1. Ca2NiSn2 (space group C2/m), aluminum-for-tin substitution (Al_Sn) (9-fold site), sublattice concentration 1/12: vdW-DF-cx electronic density of states near the Fermi level (within about 0.4 eV) 0.576 states/eV per atom
2. Ca2MnO4(010) surface (space group Pbam), 4.6 Å thick film: DFT-PBEsol net spin moment 0.43 μ_B/atom
3. IrNiO4, (010) surface slab, thickness ≈ 12 Å, indexed as {110} in the underlying tetragonal cell, N substituted for the outermost O: DFT-PBEsol avg. NN distance r_NN 1.885 Å, geometric thickness (center to center of the outermost atoms) 11.85 Å, nearest-neighbor distance between a substituted site and the rest of the film 1.845 Å
4. LaNiGe2(001) surface (space group Pnma), 5.2 Å thick film: DFT (LDA) (remark: doubtful) electronic density of states near the Fermi level (within about 0.2 eV) 0.568 states/eV per atom